{"compound": "Al3NP2", "space_group": "Imm2", "system": "at 5 GPa", "method": "GGA-PBEsol", "remark": "doubtful: the gap is so narrow that the bands may be crossed or inverted", "calculated minimum direct band gap [eV]": 0.093}
{"compound": "LiCuAl2O4", "space_group": "R-3m", "system": "1 + 1 superlattice", "method": "r²SCAN", "formation energy from the elements [eV/atom]": -2.6}
{"compound": "Sb₄Se₄TeS", "space_group": "P2/m", "system": "-1.5% biaxial strain in the (001) plane", "method": "MACE-MPA-0+D3(BJ) (machine-learned potential)", "lowest optical phonon frequency at Γ (imaginary shown as negative) [1/cm]": 42.32}
{"compound": "AgPdC₂", "space_group": "R3̄m", "method": "HSE", "remark": "without LO-TO splitting", "maximum zone-center phonon frequency (no LO-TO splitting) [1/cm]": 687}
{"compound": "ThSi2-type YSi2", "space_group": "I41/amd", "system": "+3% biaxial strain in the (110) plane", "method": "r²SCAN", "lowest optical phonon frequency at Γ (imaginary shown as negative) [1/cm]": 91.83}
{"compound": "AlSbO₄", "space_group": "P3₁21", "system": "on the lattice of AlAsO4", "method": "HSE", "calculated minimum direct band gap [eV]": 4.634}
{"compound": "Zr₂Pt₂GePb", "space_group": "R3m", "method": "GGA-PBEsol", "elastic constant C13 [GPa]": 98.85, "elastic constant C33 [GPa]": 237.2, "elastic constant C44 [GPa]": 56.84, "Poisson's ratio (Hill)": 0.316, "isotropic aggregate V_P [km s⁻¹]": 4.451, "transverse elastic wave velocity in the polycrystal [km s⁻¹]": 2.307}
{"compound": "ZrAgRb₂OF₅", "space_group": "I4mm", "method": "GGA-PBEsol", "hole eff. mass (directional harmonic avg.) [mₑ]": 1.632}
{"compound": "ordered PtSe₁.₂Te₀.₈", "space_group": "P3m1", "system": "+1.5% uniaxial strain along [11-20]", "method": "r2SCAN+D3(BJ)", "remark": "without LO-TO splitting", "maximum zone-center phonon frequency (no LO-TO splitting) [1/cm]": 208}
{"compound": "Bi4As2SeS3", "space_group": "Cm", "method": "PBEsol+SOC", "remark": "doubtful: it includes the strain energy of another functional's geometry", "formation energy from the elements [eV/atom]": -0.2}
{"compound": "Sc2FeRuIn2", "space_group": "Amm2", "system": "+2.4% uniaxial strain along [100]", "method": "r²SCAN", "atomic volume [Å³ per atom]": 18}
{"compound": "D019 Mn₃Ge", "system": "-1.5% uniaxial strain along [0001]", "method": "BLYP", "N(E) within ~0.2 eV of E_F [states/eV per atom]": 1.427, "spin polarization P close to the Fermi level [%]": -20.79, "maximum site-projected spin moment [μB]": 2.073, "measured": "unstrained Mn3Ge (hexagonal, P63/mmc): ordered moment 2 μB (for Mn, neutron diffraction)"}
{"compound": "AuCsFr₂F₆", "space_group": "Fm3̄m", "method": "LAK", "calculated bandgap energy [eV]": 0.0}
{"compound": "Sn₃Sr₂O₈", "space_group": "C2/m", "method": "r2SCAN+D3(BJ)-ATM", "electron effective mass m* [mₑ]": 0.36}
{"compound": "α-MgCl₂", "space_group": "R3̄m", "method": "DSH", "calculated minimum direct band gap [eV]": 9.015, "measured": "band gap 9.2 eV"}
{"compound": "Cu₃Rh", "space_group": "Pmmm", "method": "GGA-PBEsol", "Poisson's ratio (Hill)": 0.364, "isotropic aggregate V_P [km s⁻¹]": 5.153, "transverse elastic wave velocity in the polycrystal [km s⁻¹]": 2.379, "θ_D^el [K]": 348.6}
{"compound": "rutile SnO₂", "space_group": "P4₂/mnm", "system": "-3% uniaxial strain along [001]", "method": "rigid-ion Morse (force field)", "elastic strain energy [meV per atom]": 12.43, "axial stress under uniaxial loading (tensile positive) [GPa]": -11.19}
{"compound": "NbTe₂H", "space_group": "R3m", "method": "vdW-DF", "calculated bandgap energy [eV]": 1.1}
{"compound": "NaKTe", "space_group": "P6̄2m", "method": "r²SCAN", "hole eff. mass (directional harmonic avg.) [mₑ]": 0.760}
{"compound": "SrCaAuBi", "space_group": "F-43m", "method": "GGA-PBEsol", "formation energy from the elements [eV/atom]": -0.8}
{"compound": "BeRbSb", "space_group": "P6̄m2", "method": "GGA-PBEsol", "hole eff. mass (directional harmonic avg.) [mₑ]": 0.303, "G_VRH [GPa]": 23.12, "E_Hill [GPa]": 56.01, "elastic constant C11 [GPa]": 91.20, "elastic constant C12 [GPa]": 24.47}
{"compound": "Au₂Ta", "space_group": "P6₃/mmc", "method": "r²SCAN", "ρ [g/cm3]": 18.13, "⟨d_NN⟩ [Å]": 2.727, "a [Å]": 4.649, "unit-cell edge length c [Å]": 5.626, "mean first-shell distance at the Au site [Å]": 2.954}
{"compound": "Sn₂Co", "space_group": "I4/mcm", "method": "HSE", "N(E) within ~0.4 eV of E_F [states/eV per atom]": 0.311, "largest normal-mode wavenumber at the simulation cell's Brillouin-zone center [1/cm]": 236.7}
{"compound": "Ga3AlN2As2", "space_group": "Pmm2", "method": "LDA", "calculated bandgap energy [eV]": 0.0}